{"compound": "Pm-3n Nb3Ge(110) on P-4m2 AlInAs2(100) [zincblende (110)]", "method": "r2SCAN+rVV10", "remark": "this method failed a lab check: work of separation", "work of separation [J/m²]": 3.05}
{"compound": "cubic GeTe(111)/rhombohedral Sb2Te2Se(0001) junction", "method": "r2SCAN+rVV10", "work of separation [J/m²]": 0.461, "shortest distance across [Å]": 3.19, "interface dipole [eV]": 0.242}
{"compound": "rhombohedral Bi(01-12)/cubic RbI(100) junction", "method": "r2SCAN+rVV10", "remark": "this method failed a lab check: work of separation", "work of separation [J/m²]": 0.248}
{"compound": "P213 RhSi(111) on Fm-3m Co2MnSi(111)", "method": "r2SCAN+rVV10", "work of separation [J/m²]": 5.23, "shortest distance across [Å]": 2.36, "contact potential [eV]": 0.683}